Au monomer on Zn(0001) by transition-state theory on PBEsol with r²SCAN+rVV10's prefactor (remark: the same calculation in r2SCAN+rVV10 missed its lab check on barriers; the prefactor is assumed, and may be tenfold off) => exchange rate per path with a surface atom at 25 °C 44 s⁻¹, exchange rate per path with a surface atom at 100 °C 5500 s⁻¹, exchange rate per path with a surface atom at 250 °C 1.4e+06 s⁻¹, exchange rate per path with a surface atom at 400 °C 2.9e+07 s⁻¹
polar Pca2₁ phase of Hf₀.₅Zr₀.₅O₂ with 6.25 cat.% Al and 6.25 cat.% Ta, (001) film at 0% biaxial strain, one quasi-random Hf14Zr14Al2Ta2O64 cell, uniform polarization reversal with oxygen crossing the cation planes, through Pbcm by HSE06 on r²SCAN+rVV10 geometries (remark: not checked against measurements) => polarization switching barrier 181.7 meV per formula unit
amorphous GaZnO_x (Ga/Zn = 1/1), O atom (bonded to 2 Ga and 1 Zn; 2.02 Å from the defect) at an O vacancy holding two H (charge +2; as one H on metal and a hydroxyl; the missing O was bonded to 2 Ga and 1 Zn; nearest metals Ga at 1.9 Å, Ga at 1.9 Å, Ga at 3.5 Å, Zn at 3.8 Å and Ga at 3.8 Å) by r²SCAN (remark: not checked against measurements; a learned potential made the glass; includes a lasting rearrangement of the glass; without the cell's charged background, about 0.2 eV higher per unit of positive charge; with the core hole its sign may differ) => O 1s binding energy shift without final-state effects, relative to the O average in the defect-free film 0.31 eV, defect-induced initial-state shift in the O 1s binding energy of the same atom 0.39 eV
zircon-type hafnium(IV) silicate, nitrogen–fluorine complex (N_O–F_O), charge +1, spin 1/2, about Cs symmetry, nucleus: Si with 3 O at 1.62 to 1.63 Å and 1 N at 1.74 Å, 1.74 Å from the atom with the most spin by PBEsol on HSE06 geometries (remark: the isotropic part lacks core polarization) => isotropic HFCC of ²⁹Si 30.7 MHz, ²⁹Si dipolar hyperfine coupling T (A∥ = a_iso + 2T) 0.97 MHz
step Ru(acac)2(CO)₂* → Ru(acac)2(CO)* + CO* on the (0001) face of ruthenium precovered by 15.7 Zn atoms per nm², 1.59 nm² cell, acac: acetylacetonate by harmonic transition-state theory on rev-vdW-DF2 (remark: this method missed its lab check on clean surfaces' barriers; may be too fast, as any rise to the separated fragments isn't counted) => base-10 logarithm of the forward reaction rate constant in s⁻¹ at 200 °C -5.8, base-10 logarithm of the forward reaction rate constant in s⁻¹ at 300 °C -2.6, base-10 logarithm of the forward reaction rate constant in s⁻¹ at 400 °C -0.4, reactive sticking coefficient at 300 °C (log10) -17.2
fully passivated Ge(100)-2×1 with one OH on each dimer atom along one side of the row and one H on each along the other, band of the Ge-O stretch of OH bonded to Ge (3 modes per cell) at the reacting site before the step O-H* + MoO2Cl2 → O-MoO2Cl* + HCl, 1.3 nm² cell by r²SCAN+rVV10 => intensity-weighted band center in the harmonic approximation 664 cm⁻¹, harmonic freq. (deuterated, H → D) 647 cm⁻¹
LaCl₃(101̄0) facet, reaction La* + Cl* + Hacnac(g) → La(acnac)* + HCl(g) (acnac = 4-iminopent-2-en-2-olate) at a top La atom (originally bonded to 8 Cl), 1.96 nm² cell by rev-vdW-DF2//r²SCAN+rVV10 (remark: not checked against measurements) => ΔE of ligand uptake 0.04 eV
InGaZnO4 (P2/m), Sn on In's site next to W on In's site, with its cations ordered, on the In site with 6 O neighbours at a mean 2.19 Å and the In site with 6 O neighbours at a mean 2.19 Å, net spin 1 μB at charge +3 and 2 μB at charge +2, in a metastable form at charge +2 by HSE (remark: the pair isn't bound at some charges) => charge-state transition level (3+/2+) referenced to the VBM 2.40 eV, charge-state transition level (3+/2+) under the CBM 0.62 eV